Calculated properties

GGA-PBE run on CSiO4 (Cmmm) (remark: without LO-TO splitting) finished: top optical phonon = 991 cm⁻¹